Q: What does DFT-r2SCAN give for Cu3Ag (Cmmm)?
A: The reflectance at 450 nm is 57 %, the reflectance at 550 nm is 67 %, the reflectance at 633 nm is 76 % and the reflectance at 650 nm is 79 %.

Q: What does DFT-r2SCAN give for Al7CuY2 (P4mm, #99)?
A: The reflectance at 450 nm is 60 %, the reflectance at 550 nm is 61 %, the reflectance at 633 nm is 62 % and the reflectance at 650 nm is 61 %.

Task: estimate the DFT-r2SCAN result for Au2BaPd (R-3m, #166).
Answer: reflectance at 450 nm 44 %, reflectance at 550 nm 45 %, reflectance at 633 nm 48 % and reflectance at 650 nm 47 %

Q: What does DFT-r2SCAN give for Zr4RhZn (P4/mmm)?
A: The reflectance at 450 nm is 57 %, the reflectance at 550 nm is 60 %, the reflectance at 633 nm is 60 % and the reflectance at 650 nm is 59 %.

Q: What does DFT-r2SCAN give for Pd4Pt5Zn (P4/mmm, #123)?
A: The reflectance at 450 nm is 67 %, the reflectance at 550 nm is 73 %, the reflectance at 633 nm is 74 % and the reflectance at 650 nm is 75 %.

Task: estimate the DFT-r2SCAN result for Hf3Mn (Immm, #71).
Answer: reflectance at 450 nm 52 %, reflectance at 550 nm 52 %, reflectance at 633 nm 52 % and reflectance at 650 nm 52 %

Q: What does DFT-r2SCAN give for InRuScY (P4mm, #99)?
A: The reflectance at 450 nm is 50 %, the reflectance at 550 nm is 48 %, the reflectance at 633 nm is 54 % and the reflectance at 650 nm is 54 %.

Q: What does DFT-r2SCAN give for Sr2Ag4Zn3Ga (P-4m2)?
A: The reflectance at 450 nm is 77 %, the reflectance at 550 nm is 79 %, the reflectance at 633 nm is 80 % and the reflectance at 650 nm is 80 %.

Q: What does DFT-r2SCAN give for ZrTa3 (Cmmm)?
A: The reflectance at 450 nm is 41 %, the reflectance at 550 nm is 40 %, the reflectance at 633 nm is 66 % and the reflectance at 650 nm is 70 %.

Task: estimate the r²SCAN+rVV10 result for Cu2VSe4 (P-42m).
Answer: reflectance at 450 nm 30 %, reflectance at 550 nm 28 %, reflectance at 633 nm 33 % and reflectance at 650 nm 33 %

Q: What does DFT-r2SCAN give for Mo2TaTi6 (C2/m, #12)?
A: The reflectance at 450 nm is 51 %, the reflectance at 550 nm is 53 %, the reflectance at 633 nm is 57 % and the reflectance at 650 nm is 57 %.

Task: estimate the DFT-r2SCAN result for AlMg3Pt4 (P4/mmm, #123).
Answer: reflectance at 450 nm 55 %, reflectance at 550 nm 56 %, reflectance at 633 nm 62 % and reflectance at 650 nm 63 %

Task: estimate the DFT-r2SCAN result for AlGeHf4 (I422, #97).
Answer: reflectance at 450 nm 45 %, reflectance at 550 nm 44 %, reflectance at 633 nm 46 % and reflectance at 650 nm 46 %

Task: estimate the DFT-r2SCAN result for ZrTi2Ge (Cmcm).
Answer: reflectance at 450 nm 48 %, reflectance at 550 nm 49 %, reflectance at 633 nm 52 % and reflectance at 650 nm 53 %

Q: What does DFT-r2SCAN give for BaIn2Sn2 (I4/mmm, #139)?
A: The reflectance at 450 nm is 61 %, the reflectance at 550 nm is 58 %, the reflectance at 633 nm is 58 % and the reflectance at 650 nm is 58 %.

Q: What does r²SCAN+rVV10 give for AsCa2Cl3Eu (P4/mmm, #123)?
A: The reflectance at 450 nm is 17 %, the reflectance at 550 nm is 18 %, the reflectance at 633 nm is 16 % and the reflectance at 650 nm is 16 %.